Computed values

compound, space group, functional, result, lab value
ZnAl3SiN5, P1, HISS, band gap calculated with HISS 5.43 eV; offset of the lowest direct gap above the band gap calculated with HISS 0.14 eV, -
GaWN3, Cc, HISS, band gap calculated with HISS 3.53 eV; offset of the lowest direct gap above the band gap calculated with HISS 0.02 eV, -
ZnAl2SiN4, Pmn21, HISS, band gap calculated with HISS 6.17 eV; offset of the lowest direct gap above the band gap calculated with HISS 0.14 eV, -
akimotoite (MgSiO3), -, HISS, band gap calculated with HISS 9.45 eV; offset of the lowest direct gap above the band gap calculated with HISS 0.10 eV, "MgSiO3 (enstatite, Pbca): band gap 8.8 eV (300 K, normal-incidence specular reflectance)"
Cd2Si3Se7S, Cm, HISS, band gap calculated with HISS 3.29 eV; offset of the lowest direct gap above the band gap calculated with HISS 0.41 eV, -
Be4GaO4N, Imm2, HISS, band gap calculated with HISS 5.11 eV; offset of the lowest direct gap above the band gap calculated with HISS 0.46 eV, -
Cd8SbAsP2I4, P-4, HISS, band gap calculated with HISS 1.99 eV, -